Calculated properties

Within HSE06, CdGeP2 chalcopyrite is found to have a calculated widest band gap in the vicinity of the Fermi level of 1.722 eV and a calculated highest occupied to lowest unoccupied eigenvalue gap of 1.722 eV. As measured, it has a band gap of 1.8 eV.
Scandium at the strontium position in SrCaZn2Sn2 (P3m1) (1 in 4) was studied in r2SCAN, where its N(E) within ~0.4 eV of EF equals 0.258 states/eV per atom.
Within PBEsol, the (100) surface of Ni2Cu (C2/c) (9.5 Å film) is found to have a work function Φ of 4.7 eV.
Within HSE06, the (010) surface of In3Ga2As4Sb (Cm) (8.5 Å film) is found to have a calculated min. direct gap of 1.573 eV.
The (100) surface of Mg4Ag3 (I4/mmm) (5.0 Å film) was studied in HISS (remark: doubtful: it includes the strain energy of another functional's geometry), where its surface energy σ equals 1.0 J/m².
Within vdW-DF-cx, Pt2NiTe6 (P-31m) (remark: doubtful: it includes the strain energy of another functional's geometry) is found to have an enthalpy of formation of -0.3 eV per atom.
A sheet of VSe5 (Cmcm) (2 layers) was studied in r²SCAN+D3(BJ), where its calculated electronic band gap equals 0.0 eV.
The neutral hafnium vacancy in a sheet of HfZrNbS6 (36-atom cell, from the pure elements) was studied in r²SCAN+SOC (remark: doubtful: it includes the strain energy of another functional's geometry), where its defect formation energy equals 4.8 eV.
The (10-10) surface of Sc3ZnGa3Ge2 (P-62m) (5.9 Å film) was studied in PET-OMat-S (machine-learned potential), where its surface energy σ equals 0.9 J/m².
cubic CaF2 was studied in PBEsol, where its onset energy of strong light absorption (abs. coeff. 10/μm) equals 8.377 eV, its optical reflectance for 589 nm light equals 4.484 %, its n(589 nm) equals 1.537, its k at 589 nm equals 0.000, its n(193 nm) equals 1.690 and its k at 193 nm equals 0.000. Experimentally, it has a refractive index of 1.42 (fluorite, polycrystal, at 2000 nm).
Within rev-vdW-DF2, aluminum at the platinum position in TiPtTe4 (P-3m1) (1 in 4) is found to have a N(E) within ~0.4 eV of EF of 0.490 states/eV per atom.
A film with its surfaces parallel to the (001) planes of CuBiO3 (about 13 Å thick (on the ordered crystal's own axes)) was studied in HLE16, where its calculated electronic band gap equals 0.4 eV.
Within PBEsol0, In4Ga3P2As5 (R3m) is found to have a calculated widest band gap in the vicinity of the Fermi level of 1.028 eV and a calculated highest occupied to lowest unoccupied eigenvalue gap of 1.028 eV.
Within HSE06, a neutral Nb-on-Zr antisite in ZrNbRu2 (P4/mmm) (32-atom cell, from the pure elements) (remark: doubtful: it includes the strain energy of another functional's geometry) is found to have a defect formation energy of 1.1 eV.
HgGa2Se3Te (P1) was studied in r2SCAN, where its calculated widest band gap in the vicinity of the Fermi level equals 1.209 eV and its calculated highest occupied to lowest unoccupied eigenvalue gap equals 1.209 eV.
The (11-20) surface of TaCo2NiSi5 (P3m1) (7.6 Å film) was studied in BLYP, where its N(E) within ~0.2 eV of EF equals 0.504 states/eV per atom.
Within r2SCAN, neutral antisite palladium on the gallium sublattice in Pd4Cu3Ga (I4/mmm) (32-atom cell) is found to have a N(E) within ~0.4 eV of EF of 0.349 states/eV per atom.
Sn3Ge2S5Se5 (Cm) was studied in r²SCAN+D3(BJ), where its enthalpy of formation equals -0.4 eV per atom.
A substitutional titanium dopant in α-Sn (Fd-3m) (1 in 32) was studied in HSE06, where its substitution energy equals 1.8 eV.
Bismuth at the selenium position (site 1 of 3) in Pt5S5Se3Te2 (P3m1) (1 in 9) was studied in r2SCAN, where its N(E) within ~0.4 eV of EF equals 0.285 states/eV per atom.
Within HSEsol, the (10-10) surface of Zr2Si (P-62m) (6.3 Å film) (remark: doubtful: it includes the strain energy of another functional's geometry) is found to have a surface energy σ of 2.4 J/m².
Ba2TiSe4 (I4/mmm) was studied in PET-OMat-S (machine-learned potential), where its c44 equals 16.24 GPa, its ν (Hill average) equals 0.299, its polycrystalline P-wave velocity equals 3.827 km s⁻¹, its transverse wave speed cT in a polycrystalline solid equals 2.049 km s⁻¹ and its Debye temperature derived from elastic moduli equals 220.2 K.
Ba2LaZrO6 (C2/m) was studied in r2SCAN, where its unit-cell edge length a equals 10.67 Å, its unit cell dimension b equals 6.164 Å and its lattice parameter c equals 6.240 Å.
Neutral antisite manganese on the vanadium sublattice (14-fold site) in V3WMn4 (Pmmm) (32-atom cell, from the pure elements) was studied in MACE-MPA-0 (machine-learned potential), where its defect formation energy equals 0.8 eV.